Simulation summary

Calculations on the gas-phase silylation MoH2Cp2 + SiH4 → MoH(SiH3)Cp2 + H2 with transition-state theory with Eckart tunneling on PBE0-D3(BJ)//ωB97X-D3(BJ) (remark: not checked against measurements) yield a log10 rate constant (cm3 molecule-1 s-1, 100 °C, high-P limit) of -38.7, a log10 rate constant (cm3 molecule-1 s-1, 200 °C, high-P limit) of -33.5, a log10 rate constant (cm3 molecule-1 s-1, 300 °C, high-P limit) of -30.0 and a log10 rate constant (cm3 molecule-1 s-1, 400 °C, high-P limit) of -27.6. With r2SCAN-D4//ωB97X-D3(BJ), we obtain for gaseous Mg(NH2)2 (name: diamidomagnesium) (remark: not checked against measurements) an IE_v of 7.96 eV, an adiabatic ionisation energy of 7.98 eV, an adiabatic electron affinity Eea of 0.30 eV and a vertical photodetachment energy of the anion of 0.82 eV. With r2SCAN + transition-state theory with a kT/h prefactor, we obtain for a trivalent carbon defect bonded to three silicon atoms near the interface of SiO₂ on the polar faces of 4H-SiC (0.8 Å into the 4H-SiC from interface 2, the C face, (000-1), of 4H-SiC against SiO2, total charge 0, reaction: C-H + H′2 → C-H′ + HH′) (remark: one path at one site in one model; the same calculation in HSE06 missed its lab check) a common logarithm of the forward rate coefficient in s⁻¹, with zero-point correction, at 125 °C of -31.3, a common logarithm of the forward rate coefficient in s⁻¹, with zero-point correction, at 400 °C of -13.0, a common logarithm of the zero-point-corrected back-reaction rate in s⁻¹ at 125 °C of -30.1 and a common logarithm of the zero-point-corrected back-reaction rate in s⁻¹ at 400 °C of -12.3. With PBEsol ΔSCF on r2SCAN+rVV10 geometries, we obtain for a C atom (bonded to 4 F) of intact adsorbed CF4 on clean m-HfO₂(1̄11) (adsorbed at an areal density of 0.76/nm²) (remark: not checked against measurements; less sure, as electrons probably drifted into a level that the hole pulls down) a ΔEB(C 1s) relative to C bound to 4 F in CF₄(g) of -0.51 eV. With HISS, we obtain for substitutional Tc on the Ga site in beta-Ga₂O₃ (gallium site having 6 oxygen neighbours, mean distance 2.00 Å, excess of spin-up over spin-down worth 2 μB at charge +2 and 3 μB at charge +1) (remark: this method missed its lab check) a (2+/1+) charge transition level above the VBM of 1.09 eV and a (2+/1+) charge transition level below the CBM of 4.30 eV. Calculations on an isolated pair of neutral H and Si atoms (lowest electronic state found, relative to the separate atoms) with scalar-relativistic ωB97M-V (remark: not checked against measurements) yield an interaction energy ΔE_int at 0.25 Å of 233.6 eV, an interaction energy ΔE_int at 0.3 Å of 163.3 eV, an interaction energy ΔE_int at 0.35 Å of 120.4 eV, an interaction energy ΔE_int at 0.4 Å of 92.09 eV, an interaction energy ΔE_int at 0.45 Å of 71.99 eV and an interaction energy ΔE_int at 0.5 Å of 56.62 eV. With HSE06 (relaxed in HSE06), we obtain for H interstitial in 2:1:3 (In:Ga:Zn) amorphous In-Ga-Zn oxide (sample #2, 162 atoms) (remark: a learned potential made the glass; the activation energy is too high, to judge by measurements) a minimax barrier for long-range diffusion starting at the lowest-energy site, charge state +1 of 1.22 eV. With ωB97M-V//ωB97X-D3(BJ), we obtain for gaseous Se(OtBu) (name: (tert-butoxo)selenium) (remark: not checked against measurements) an adiabatic electron affinity Eea of 1.77 eV. Calculations on vacancy-compensated In-doped Pca2₁ HfO₂, In on 18.8% of cation sites and vacancies on 4.69% of O sites (0 GPa, Hf₂₆In₆O₆₁ quasirandom supercell, single configuration) with HSE06 on r2SCAN+rVV10 geometries (remark: not checked against measurements) yield a calculated VBM–CBM gap (counting any defect levels) of 4.48 eV. Calculations on EtCp/Mo(110) (slab cell with a surface area of 1.75 nm²) with RPBE//rev-vdW-DF2 (remark: not checked against measurements) yield an adlayer formation energy per adsorbate at 4.0/nm², with gaseous CH₄ and H₂ as reference states of 8.39 eV. With PBE0-D3(BJ), we obtain for gaseous Pd(CO)3 a distance from the central Pd to the ligand C atom of 1.966 angstrom, an IAO partial charge of the central Pd atom of 0.37 e and a net Bader charge on the Pd center of 0.28 e. With DFT-r2SCAN, we obtain for substitutional Cu on the Hf site in tetragonal HfSiO₄ [I4₁/amd] (energetically preferred configuration in each charge state) (remark: the supercell may bias an open shell's anisotropy; not checked against measurements) a ∂E^f/∂ε_biax, (001) plane, tensile ε > 0, q = -2, EF = VBM of 90 meV/%, a strain sensitivity of the defect formation energy under [100] uniaxial tensile stress, signed minimum over orientations (q = -2, Fermi level at VBM) of 28 meV/% and a formation energy change per unit tensile strain under [100] uniaxial stress, highest value over orientations, q = -2, EF at the valence band maximum of 58 meV/%. Calculations on polar orthorhombic Hf₀.₅Zr₀.₅O₂ (space group Pca2_1) with 6.25% of the cations replaced by Lu and 6.25% by Ta (at zero stress, one Hf₁₄Zr₁₄Lu₂Ta₂O₆₄ SQS realization, spatially uniform switching, roles of polar and spacer layers exchanged) with DFT-PBEsol (remark: not checked against measurements; another path to the same state is lower) yield a switching barrier Eb of 87.8 meV per formula unit. Calculations on an isolated pair of neutral Fe and Pt atoms (lowest electronic state found, relative to the separate atoms) with scalar-relativistic ωB97M-V (remark: not checked against measurements) yield an interaction energy ΔE_int at 0.3 Å of 11051.6 eV, an interaction energy ΔE_int at 0.35 Å of 7303.8 eV, an interaction energy ΔE_int at 0.4 Å of 4943.9 eV, an interaction energy ΔE_int at 0.45 Å of 3462.9 eV, an interaction energy ΔE_int at 0.5 Å of 2493.1 eV and an interaction energy ΔE_int at 0.6 Å of 1343.6 eV. Calculations on wurtzite-type ZnO containing Al at 12.5% of cation sites and charge-balancing cation vacancies at 6.25% of cation sites (0 GPa, Zn₃₉Al₆O₄₈ quasirandom supercell, single configuration) with DFT-r2SCAN (remark: the same calculation in r2SCAN+rVV10 missed its lab check) yield an ε∞,⊥ of 3.86 and a high-frequency relative permittivity ε∞ along c of 3.93. With DFT-r2SCAN, we obtain for a Ga atom (bonded to 4 O; to 5 O without the defect; 3.67 Å from the defect) at interstitial H (charge +1; as a hydroxyl; nearest metals Ga at 2.4 Å, Ga at 2.5 Å, Zn at 2.8 Å, Zn at 2.9 Å and Zn at 3.3 Å) in amorphous gallium-zinc oxide (2:1 Ga:Zn) (remark: not checked against measurements; a learned potential made the glass; includes a lasting rearrangement of the glass; without the cell's charged background, about 0.2 eV higher per unit of positive charge; with the core hole its sign may differ) a Ga 1s BE shift (initial state only) vs. mean Ga BE of the defect-free film of -0.09 eV and an initial-state Ga 1s core-level binding energy shift relative to the same atom in the defect-free structure of 0.34 eV. With r2SCAN+rVV10, we obtain for a freestanding (111)-oriented ZrO₂ thin film 5 cation layers thick, cut from the ferroelectric orthorhombic Pca2_1 phase (polar axis along c, 2 H₂O adsorbed on each surface per 46 Å² cell) (remark: not checked against measurements; it may have no barrier to the lower form; only metastable) an effective CN in cation plane 1, counted from the surface toward which the polarization points of 5.9, an effective CN in cation plane 2, counted from the surface toward which the polarization points of 6.3, an effective CN in cation plane 3, counted from the surface toward which the polarization points of 6.4, an effective CN in cation plane 4, counted from the surface toward which the polarization points of 6.5 and an effective CN in cation plane 5, counted from the surface toward which the polarization points of 6.3. Calculations on CH₂CHCH₂O* + O* → CH₂CHCHO* + OH* on Rh(111) with rev-vdW-DF2 (remark: not checked against measurements) yield a ΔE_rxn (species adsorbed separately) of -0.40 eV. Calculations on an O atom (bonded to 1 In and 2 Ga; 2.48 Å from the defect) at interstitial H (charge -1; as H on metal; nearest metals Ga at 1.6 Å, Ga at 1.8 Å, Ga at 2.6 Å, Zn at 2.7 Å and Zn at 3.4 Å) in InGaZnO₄ in a low-density amorphous state at 5.24 g/cm³ with HSE06 on r2SCAN geometries (remark: such values missed their lab check; a learned potential made the glass; usually not the lowest form at this charge) yield a ¹⁷O quadrupolar coupling constant C_Q of 5.44 MHz. Calculations on H interstitial near the amorphous Al₂O₃/amorphous In₃GaZn₂O₈ interface (site in a-Al₂O₃ at 3.2 Å from interface no. 1, bound to 1 O in the +1 state and to 3 Al in the -1 state) with DFT-r2SCAN (remark: one site in one model; one charge is only metastable; the same calculation in HSE06 missed its lab check) yield a (+1/0) charge transition level above the VBM of amorphous In₃GaZn₂O₈ of 4.27 eV, a (+1/-1) charge transition level above the VBM of amorphous In₃GaZn₂O₈ of 2.86 eV and a (0/-1) charge transition level above the VBM of amorphous In₃GaZn₂O₈ of 1.45 eV. With RPBE on r2SCAN+rVV10 geometries, we obtain for Ir adatom on free-standing graphene with a H-passivated six-atom pore (one ring missing), one H on each of the 6 rim atoms (remark: the same calculation in r2SCAN+rVV10 missed its lab check; a lower state that displaces an atom of the sheet isn't counted) a −ΔE_ads at the most stable site, relative to the free atom of 1.55 eV and a ΔE at the most stable site, relative to an adatom on the defect-free sheet of -0.90 eV. With optB88-vdW//rev-vdW-DF2, we obtain for Cp adsorbed on Si-terminated CoSi2(111) precovered with 2.0 Co(Cp) per nm² (slab cell with a surface area of 1.49 nm²) (remark: the same calculation in rev-vdW-DF2 missed its lab check on clean surfaces) an E_f (vs. CH₄(g), H₂(g)) of 5.57 eV. Calculations on isopropoxodimethylaluminium adsorbed on a full inhibitor layer of (dimethylamino)trimethylsilane (bound by SiMe3(NMe2) + H* → SiC3H9* + C2H7N; 2.7 per nm²) on amorphous Al₂O₃ surface with an OH density of 7.2 nm⁻² (in-plane cell area 1.11 nm²) with transition-state theory on ωB97M-V//r2SCAN+rVV10 (remark: not checked against measurements; one patch of a glass that a learned potential made; the slab has a lower form; with estimated vibrations) yield a kB T² d ln k_des/dT for molecular desorption at 250 °C of 1.38 eV, a common logarithm of k_des in s⁻¹ for the molecularly adsorbed species leaving intact at 150 °C of 6.7, a common logarithm of k_des in s⁻¹ for the molecularly adsorbed species leaving intact at 250 °C of 9.9 and a common logarithm of k_des in s⁻¹ for the molecularly adsorbed species leaving intact at 350 °C of 12.0. Calculations on gaseous Al(CH3CH(CH2)CH3)2(dmap) (dmap: 1-dimethylamino-2-propoxide) with PBE0-D3(BJ) yield a central Al to ligand C bond distance of 1.982 angstrom, a central Al to ligand N bond distance of 2.092 angstrom, a central Al to ligand O bond distance of 1.759 angstrom, an IAO partial charge of the central Al atom of 1.11 e and a q_Bader of the central Al of 2.39 e. With ωB97M-V//ωB97X-D3(BJ), we obtain for the gas-phase dissociative ionization e⁻ + TaCl(NH2) → Ta(NH2)⁺ + Cl + 2 e⁻ (remark: not checked against measurements; a ground state's spin is unsure; spin-contaminated) a thermochemical threshold Eth(0 K) of 12.02 eV. With PBE0-D3(BJ)/SMD//B3LYP-D4, we obtain for the aqueous cleavage of the Si-F bond of Si(OSiH3)(OH)2-F (a cluster model of fluorinated SiO2) by water (in neat water with 3 additional explicit waters, associative route) (remark: this method missed its lab check) a ΔG‡ at 25 °C (maximum rise in G from the reactants or any prior minimum) of 70.3 kJ mol⁻¹ and a decadic logarithm of the Eyring–Polanyi rate per bond in s⁻¹ at 25 °C in neat water of 0.5. With rev-vdW-DF2, we obtain for CHCHCHCO adsorbed on the Cu(111) surface (remark: this method missed its lab check) a formation energy E_f with respect to gaseous CH₄, H₂O and H₂ of 6.38 eV. Calculations on Mg on an interstitial site at the Shockley partial with a 90° angle between Burgers vector and dislocation line in cubic Si [Fd3̄m] (Burgers vector 1/6⟨112⟩, line along ⟨110⟩, glide plane (111), core structure: glide set, with the double-period reconstruction, one defect per 15.4 Å of line) with HSE06 on r2SCAN geometries (remark: the same calculation in r2SCAN missed its lab check) yield a segregation energy from the bulk (charge state +2) to the dislocation core (charge state +1), Fermi level at mid-gap, sign chosen so that positive means attraction of 0.77 eV, a binding energy to the dislocation in charge state +2 (positive = attractive) of 0.71 eV and a binding energy to the dislocation in charge state +1 (positive = attractive) of 1.11 eV. With DD-RSH-CAM, we obtain for substitutional Cu on the Al site in monoclinic YAl₃N₄ [Cm] (atomically ordered alloy, substitution at the 2a Wyckoff site, 4 neighbouring N atoms, average site–N distance 1.96 Å) (remark: less sure for a partly filled d or f shell; this method missed its lab check) a (3+/1-) charge transition level above the VBM of 1.13 eV, a (3+/1-) charge transition level below the CBM of 3.14 eV, a (1-/2-) charge transition level above the VBM of 3.41 eV and a (1-/2-) charge transition level below the CBM of 0.86 eV. With transition-state theory on rev-vdW-DF2//r2SCAN+rVV10, we obtain for the reaction O-[C4H12NSi]* + MoO2Cl2 → O-MoOCl2(O[C4H12NSi])* at a full inhibitor layer of bis(dimethylamino)dimethylsilane (bound by SiMe2(NMe2)2 + H* → SiC4H12N* + C2H7N; 2.1 per nm²) on amorphous SiO₂ surface with an OH density of 4.1 nm⁻² (supercell area 1.45 nm², p_gas = 10 Pa) (remark: not checked against measurements; one patch of a glass that a learned potential made; the slab has a lower form; with estimated vibrations) a log10(k/s⁻¹) from the adsorbed state at 400 °C of -2.2. With ωB97M-V/SMD//B3LYP-D4, we obtain for Si–Si bond oxidation by H₂O₂ in water at a SiH(OH)-Si edge site of the H-capped Si10 cage cluster modeling Si(100) (multistep oxidation in 1 M etchant with 3 extra explicit solvent waters) (remark: this method missed its lab check) an Eel(product complex) − Eel(separated reactants) of -545.4 kJ mol⁻¹. With r2SCAN+rVV10, we obtain for the reaction Si-N + HF → Si-F + H-N of one molecule with one Si-N bond in a-Hf₂Si₂O₅N₂ (one typical 1.7 Å Si–N bond, bonded neighbours: 2 O and 2 N for the target Si, 3 Si for the outgoing N, whose back-bonds lie at 122° and 123° to the bond) (remark: a learned potential made the glass; the attacked bond doesn't fully break) a ZPVE contribution to the reaction energy ΔEr (w.r.t. the gas-phase reactant and guest-free glass) of 0.13 eV.